[rev-vdW-DF2] 2H-tungsten diselenide (P6_3/mmc, no. 194), -2% biaxial strain in the (0001) plane: lowest zone-centre optic mode frequency (negative when imaginary) = 13.20 cm⁻¹